DFT results

Within r2SCAN, Hf2NiAl3 (R-3m) is found to have a density of 8.53 g/cm3, an energy relative to competing phases of 11 meV/atom, an atomization energy per atom of 5.28 eV/atom and a N(EF) of 0.32 per eV per atom.

inverse perovskite Sm3InN was studied in r2SCAN, where its density equals 8.01 g/cm3, its energy relative to competing phases equals -117 meV/atom and its N(EF) equals 0.36 per eV per atom.

Within r2SCAN, BaMg31Ru32P32 (Cm, monoclinic) (non-spin-polarized) is found to have a density of 5.98 g/cm3, an atomization energy per atom of 4.47 eV/atom and a N(EF) of 0.415 per eV per atom.

Measurements on Ir3Si (SeTl type, I4/mcm) find a density of 18.52 g/cm³. Ir3Si (Cmcm, orthorhombic) was studied in r2SCAN, where its density equals 17.91 g/cm3, its energy relative to competing phases equals 220 meV/atom, its atomization energy per atom equals 6.71 eV/atom and its N(EF) equals 0.78 per eV per atom.

Within r2SCAN, ZnGaAlO4 (P4122, tetragonal) is found to have a density of 5.44 g/cm3 and an atomization energy per atom of 5.20 eV/atom.

Rb4SrCl6 (R-3c) was studied in r2SCAN+rVV10, where its density equals 2.94 g/cm3, its energy relative to competing phases equals 18 meV/atom and its atomization energy per atom equals 3.64 eV/atom.

Within r2SCAN, Sc11Ga20RuO48 (P1, triclinic) is found to have a density of 5.36 g/cm3 and an atomization energy per atom of 5.64 eV/atom.

Within r2SCAN+rVV10, Sc2Se2S (C2/m) is found to have a density of 4.08 g/cm3, an energy relative to competing phases of 7 meV/atom and an atomization energy per atom of 5.43 eV/atom.

Within HSE06, Sr7CaMn4Sb4O24 (I-4) is found to have a density of 5.88 g/cm3 and an energy relative to competing phases of 7 meV/atom.

In the lab, HfN (NaCl type, Fm-3m) shows a density of 13.6 g/cm³. In the lab, HfN (cubic, Fm-3m) shows a cohesive energy of 7.57 eV per atom (atomization energy from thermochemical data at 298 K). HfN (P63/mmc, hexagonal) (non-spin-polarized) was studied in r2SCAN, where its density equals 13.77 g/cm3, its atomization energy per atom equals 7.56 eV/atom and its N(EF) equals 0.10 per eV per atom.

Experimentally, Fe0.92O (alloy, wustite, NaCl type, Fm-3m) has a density of 5.624 g/cm³. Within r2SCAN+U, Fe23O25 (P-1, triclinic) is found to have a density of 5.63 g/cm3 and an energy relative to competing phases of 46 meV/atom.

SrCa2Pt (Cmcm, orthorhombic) was studied in r2SCAN+rVV10, where its density equals 4.66 g/cm3, its energy relative to competing phases equals 28 meV/atom, its atomization energy per atom equals 3.70 eV/atom and its N(EF) equals 0.41 per eV per atom.